crystal	symmetry	case	theory	remark	result
NbSi₄C₅	I4̄m2, tetragonal	neutral C vacancy (site 2 of 3), 50-atom cell, from the pure elements	PET-OMAD-S (machine-learned potential)	doubtful: the cells may differ in a second way, such as a distortion that only some of them made, so their differences needn't come from the stated change	formation energy E_f 3.45 eV
TaSn₂S₆	C2/m, monoclinic	-	GGA-PBEsol	-	N(E) within ~0.2 eV of EF 0.185 states/eV per atom
Cd₃O₂S	Cc, monoclinic	-	r²SCAN+rVV10	doubtful: it includes the strain energy of another functional's geometry	E_form -1.04 eV per atom
BaZnCr2O8	R-3	-	HSE	-	calculated largest spacing between adjacent energy levels near the Fermi level 4.077 eV; calculated energy gap between occupied and unoccupied states 4.077 eV
Sr₂Ga₂Al	C2/m, monoclinic	-	r²SCAN	-	N(E) within ~0.4 eV of EF 0.470 states/eV per atom
CaV₂O₅	Pmmn, orthorhombic	N-on-O substitution (next to 1 V), 1 in 20	PBEsol+U	not the ground state	M_tot per cell 7 Bohr magnetons; largest on-site spin moment 1.020 Bohr magnetons
Pd₃Tl₂Se₂	R3̄m, rhombohedral	-	HSE	-	average volume per atom 21.2 Å3/atom
LaPd₄In₂	I4/mmm, tetragonal	-	GGA-PBEsol	-	c33 172.1 GPa; c44 32.30 GPa; ν (Hill average) 0.371; polycrystalline P-wave velocity 4.123 km/s; transverse wave speed cT in a polycrystalline solid 1.867 km/s; elastic Debye temperature θD 236.0 K
ZrTa₂Nb₃	P4/mmm, tetragonal	-	PET-OMAD-S (machine-learned potential)	-	bulk modulus B0 135 GPa
L21 ScNi₂Al	-	Cu-on-Ni substitution, 1 in 16	PET-OMat-S (machine-learned potential)	-	substitutional energy 0.46 eV
PtCuAl4	C2/m	-	PET-OMat-S (machine-learned potential)	-	average volume per atom 16.9 Å3/atom
La₁₀In₃Sb₃	P6̄2m, hexagonal	neutral In vacancy, 32-atom cell, from the pure elements	PET-OMat-S (machine-learned potential)	-	formation energy E_f 1.93 eV
CaScSb	P4/nmm	neutral Sb vacancy, 24-atom cell	OFR2	-	N(E) within ~0.4 eV of EF 0.909 states/eV per atom
CdAs₂	Pna2₁, orthorhombic	(0 1 0) slab, 8.5 Å film	HISS	doubtful: it includes the strain energy of another functional's geometry	surface energy per unit area 0.85 J/m2
SrAg₈Ga₄	P1̄, triclinic	In-on-Ag substitution (10-fold site), 1 in 16	OFR2	-	N(E) within ~0.4 eV of EF 0.304 states/eV per atom
Ag₂HgGeS₄	I4̄2m, tetragonal	O-on-S substitution, 1 in 16	HSE	-	calculated largest spacing between adjacent energy levels near the Fermi level 1.182 eV; calculated energy gap between occupied and unoccupied states 1.182 eV